Calculated properties

DFT-r2SCAN predicts that ZrAl35N36 in P3m1, #156 has a shear modulus of 118 GPa and a modulus of elasticity of 297 GPa.